compound; system; method; remark; a_iso(¹⁷O) [MHz]; axial component of the ¹⁷O hyperfine tensor, (A∥ − A_iso)/2 [MHz]; ¹⁷O quadrupole coupling constant [MHz]; Voronoi atomic spin population ρ [electrons]
monoclinic hafnium oxide; Zr_{Hf}-N_{i}, charge 0, spin 1/2, about C1 symmetry, nucleus: O with 3 Hf at 2.04 to 2.15 Å, 2.51 Å from the atom with the most spin; PBEsol on HSE06 geometries; this charge is never the stable one; -11.4; -10.4; 0.51; 0.064